We ran r2SCAN+rVV10 on P21/c ZrO₂ co-doped with 6.25% La on the cation sublattice and 3.12% Cl on the anion sublattice (stress-free, one quasi-random Zr30La2O62Cl2 cell) (remark: not checked against measurements) and found that its calculated band gap (counting any defect levels) is 4.10 eV.
When the reaction Ir(acac)(CO)2* + O* → Ir(acac)(CO)* + CO2* on Ir(100) (acac: acetylacetonate) is calculated with harmonic transition-state theory on rev-vdW-DF2 (remark: this method missed its lab check on barriers; only an estimate, as no saddle converged), the log10 of the forward rate constant in s⁻¹ (200 °C, per site at unit coverages) is -0.1, the log10 of the forward rate constant in s⁻¹ (300 °C, per site at unit coverages) is 2.1, the log10 of the forward rate constant in s⁻¹ (400 °C, per site at unit coverages) is 3.6 and the log10 of the backward rate constant in s⁻¹ (300 °C, per site at unit coverages) is 4.6.
When the N_O-Al_Si associate in ZrSiO₄ [I4₁/amd, no. 141] (charge +3, spin 1/2, about C1 symmetry, nucleus: Zr with 8 O at 2.02 to 2.44 Å, 3.31 Å from the atom with the most spin) is calculated with DD-PBE0 on HSE06 geometries (remark: the isotropic part is numerically unsure by about 3 MHz; the isotropic part lacks core polarization), the isotropic ⁹¹Zr hyperfine coupling a is -13.0 MHz.
When the band of the Si-O stretch of OH bonded to Si (mixed with the motion of the slab's own bonds; bend of OH bonded to Ge; 6 modes per cell) at the reacting site before the step Ge-O-H* + HfCl4 → Ge-O-HfCl3* + HCl (earlier: GeCl4 binds at O-H and loses Cl as HCl, then H2O replaces the grafted group's Cl with OH, releasing HCl (three times)) on alpha-cristobalite SiO₂ (101) surface carrying 4.9 × 10¹⁴ single silanols/cm² (1.6 nm² cell) is calculated with PBEsol (remark: such values missed their lab check in r2SCAN+rVV10), the harmonic wavenumber (intensity-weighted mean) is 907 cm-1.
We ran ωB97M(2) with measured sublimation enthalpies on the reaction 1/2 [Cu(iPr-amd)]2(g) + 1/2 [Al(N(CH3)2)3]2(g) → Cu(s) + Al(N(CH3)2)2(iPr-amd)(g) + CH3NCH2(g) + 1/2 H2(g) (iPr-amd: N,N'-diisopropylacetamidinate) (remark: the same calculation in ωB97M-V missed its lab check) and found that its reaction enthalpy at 298 K is 0.84 eV.
We ran r2SCAN+rVV10 on anion-doped polar o-ZrO₂ with 3.12% of the anion sites occupied by N and 1.56% of the O sites vacant as charge compensation ((001) film at 0% biaxial strain, Zr32O61N2 cell, uniform polarization reversal through the tetragonal structure) and found that its mean travel of the anions relative to the cations is 0.534 Å and its effective charge of an anion over its travel is -1.98 e.
We ran RPBE on lanthanum solute at the Σ9 (114)[11̄0] coincidence-site-lattice symmetric tilt boundary in bcc molybdenum (one solute atom per 0.84 nm²) (remark: only its sign in r2SCAN was checked against measurements) and found that its Rice-Wang change in the work of separation per solute atom (negative if embrittling) (solute at its most stable site on either fracture surface) is -1.89 eV.
When a bilayer of SnSSe (S-Sn-Se from the bottom) with its upper layer shifted 5/12 of the cell's long diagonal from AbC CbA stacking (sites lettered from the bottom, anions in capitals, AbC AcB is at 1/3) is calculated with r2SCAN+rVV10 (remark: not checked against measurements), the energy relative to AbC AcB stacking is 9.06 meV per unit cell, the interlayer spacing between the facing atomic planes is 3.184 Å and the electrostatic potential step (vacuum above minus below) is 560.4 mV.
When ZnCu [Pm3̄m, no. 221] (in tension along [100], other stresses relaxed) is calculated with r2SCAN, the stiffness of the softest long-wavelength acoustic wave (at 3.8% tensile strain) is 6.7 GPa.
When an ordered monolayer of the amine C8H19N (R-NH2 → RNH2*, R = octyl) on bare Nb(110) substrate (3.72 molecules per nm², 2 per cell) is calculated with r2SCAN+rVV10 on rev-vdW-DF2 geometries (remark: this kind of calculation missed its lab check; such changes were mostly too negative), the change in work function on coating is -2.49 eV.
When S on Si's site next to Se on Si's site in diamond cubic Si [Fd-3m] (in its lowest form at each charge) is calculated with r2SCAN, the relaxation volume (charge +1, Fermi level at the valence band top) is 5.1 Å³, the relaxation volume (charge +1, Fermi level at the conduction band bottom) is 2.3 Å³, the slope of the formation energy with tensile biaxial strain in the (001) plane (charge +1, Fermi level at the valence band top) is -39 meV/%, the slope of the formation energy with tensile strain under uniaxial stress along [110] (charge +1, Fermi level at the valence band top, minimum over orientations) is -60 meV/% and the slope of the formation energy with tensile strain under uniaxial stress along [110] (charge +1, Fermi level at the valence band top, maximum over orientations) is 23 meV/%.
We ran PBEsol on the perovskite phase of KTaO₃ ((110) film at +2% biaxial strain, space group Cmm2, pseudocubic axes a ≤ b) (remark: the same calculation in PBEsol on the r2SCAN+rVV10 structure missed its lab check) and found that its optical permittivity along a is 5.39, its optical permittivity along b is 5.39 and its optical permittivity along c is 5.01.
When a B_O center in wurtzite BeO (charge -3, no free-carrier scattering, 1e20 defects/cm³, averaged over directions) is calculated with r2SCAN + T-matrix and Boltzmann transport (remark: this method missed its lab check on dopants that give free carriers; the defect's scattering is probably a little low), the lattice thermal conductivity at 300 K (free paths limited by boundaries to 20 nm) is 35.4 W/(m K), the lattice thermal conductivity at 300 K (free paths limited by boundaries to 100 nm) is 66.0 W/(m K) and the lattice thermal conductivity at 300 K (free paths limited by boundaries to 1000 nm) is 103 W/(m K).
When Cl adsorbed on clean ZrN(100), coverage 1.2 nm⁻² (0.84 nm² cell) is calculated with r2SCAN+rVV10, the mean Bader charge before the modification (surface Zr bonded to 1 Cl of the added atoms) is 1.99 e, the mean Bader charge after the modification (surface Zr bonded to 1 Cl of the added atoms) is 2.21 e, the mean length of the intact back bonds to N before the modification (surface Zr bonded to 1 Cl of the added atoms) is 2.268 Å and the mean length of the intact back bonds to N after the modification (surface Zr bonded to 1 Cl of the added atoms) is 2.306 Å.
We ran r2SCAN + T-matrix and Boltzmann transport on Ru on Ga's site in zinc-blende GaP [F-43m] (charge +1, no free-carrier scattering, 1e20 defects/cm³, 300 K, relaxation-time approximation) (remark: this method missed its lab check on dopants that give free carriers; the defect's scattering is probably a little low) and found that its phonon frequency (below which 50% of the heat is carried) is 1.9 THz and its phonon mean free path (below which 50% of the heat is carried) is 780 nm.
When Cr_i in a-SiN:H ([H] = 20 at.%) (mean over cells' lowest sites) is calculated with PBEsol on r2SCAN geometries (remark: not checked against measurements; the glass is a bond-switching model; the guest binds to a flaw of the glass in some cells), the transition level above valence band (+2/+1) is 1.22 eV and the transition level above valence band (+1/0) is 1.42 eV.
When an Ir_In center in GaInZnO₄ [R3m, no. 160] (ordered model, neutral, 1e20 defects/cm³, 300 K, relaxation-time approximation) is calculated with PBEsol (partly with r2SCAN force constants) + T-matrix and Boltzmann transport (remark: the same calculation in r2SCAN missed its lab check; the real, disordered material conducts heat much less well), the phonon frequency (below which 50% of the heat is carried) is 1.7 THz and the phonon mean free path (below which 50% of the heat is carried) is 160 nm.
We ran PW6B95-D3(BJ)//ωB97X-D3(BJ) on the protonolysis reaction SiHCl(OCH₃)₂(g) + CH₃OH(g) → SiH(OCH₃)₃(g) + HCl(g) (remark: the same calculation in ωB97M-V missed its lab check on activation energies) and found that its activation enthalpy at 298 K (from separated reactants, singlet path) is 46.4 kJ/mol.
When Ga-site Ni at the 30° As-core Shockley partial in GaAs [F4̄3m, no. 216] (Burgers vector 1/6⟨112⟩, line along ⟨110⟩, glide plane (111), core structure: glide set, with its core atoms paired along the line, one defect per 16.0 Å of line) is calculated with r2SCAN, the distance from Ni to its nearest atom (at the core, charge -1) is 2.37 Å, the Löwdin charge of Ni (at the core, charge -1) is 0.77 e, the Hirshfeld moment of Ni (at the core, charge -1) is 1.20 μB, the distance of its best site from the core's centre (charge -1) is 1.8 Å and the excess Voronoi volume of its best site in the clean core (charge -1) is 8.4 %.
When an O atom (bonded to 2 In and 2 Ga; 2.74 Å from the defect) at an O vacancy with two H 2.1 and 4.1 Å away (charge +2; as one H on metal and a hydroxyl; the missing O was bonded to 1 In and 2 Ga; the metals nearest to the vacant site are Ga at 2.4 Å, In at 2.5 Å, Ga at 2.6 Å, In at 3.2 Å and In at 3.3 Å) in amorphous phase of In-Ga-Zn-O with 3:2:1 cation stoichiometry is calculated with r2SCAN (remark: such values missed their lab check; a learned potential made the glass), the quadrupole coupling C_Q of ¹⁷O is -2.95 MHz and the field-gradient asymmetry η is 0.19.
We ran DD-RSH-CAM on Mn on Zr's site in Pb2ZrTiO6 [R3m] (remark: this method missed its lab check on levels) and found that its zero phonon line (electron capture at charge -1) is 2.82 eV, its relaxation energy (electron capture at charge -1) is 2.01 eV, its mean phonon energy (electron capture at charge -1) is 68 meV and its classical barrier to nonradiative capture (electron capture at charge -1) is 0.08 eV.
We ran r2SCAN+rVV10 on the band of the rock of CH3 bonded to Si (mixed with the antisymmetric Si-C stretch of CH3 bonded to Si; the 3rd highest in wavenumber of 3 such; 3 modes per cell) at the reacting site after the step SiMe3Cl → SiMe3* + Cl* on bare (1̄11) surface of monoclinic HfO₂ (1.3 nm² cell) (remark: such values missed their lab check in r2SCAN+rVV10; the product may have lower forms) and found that its harmonic wavenumber of the band's lowest mode is 670 cm-1 and its harmonic wavenumber of the band's highest mode is 694 cm-1.
We ran RPBE//rev-vdW-DF2 on the reaction Al(C2H5)2(Cp)* → Al(C2H5)(Cp)* + C2H5* on Al/Cu-terminated η2-CuAl(001) (axes b < c < a) (remark: this method puts whole depositions too far uphill; an adsorbate's ring lies on the surface, and has nearly left its metal) and found that its reaction energy (each species adsorbed separately) is -0.45 eV.
When AlCo [Pm3̄m, no. 221] (in tension along [211], other stresses relaxed) is calculated with r2SCAN (remark: run without spin, though a magnetic state lies lower at the highest stress), the true tensile stress (at 1% tensile strain) is 3.38 GPa, the true tensile stress (at 2.5% tensile strain) is 7.89 GPa, the true tensile stress (at 5% tensile strain) is 14.1 GPa, the true tensile stress (at 7.5% tensile strain) is 18.8 GPa, the true tensile stress (at 10% tensile strain) is 22.6 GPa and the true tensile stress (at 12.5% tensile strain) is 25.2 GPa.